Computed values

| crystal | system | theory | magnesium-25 quadrupole coupling constant eQV_zz/h [MHz] | atomic spin population (Voronoi partitioning) [electrons] |
|---|---|---|---|---|
| B1 magnesium oxide | Cd at the Mg position (Cd(Mg)), charge +1, spin 1/2, about D2h symmetry, nucleus: Mg with 6 O at 2.06 to 2.15 Å, 2.15 Å from the atom with the most spin, mean of 4 alike | r2SCAN on HSE06 geometries | 1.47 | -0.003 |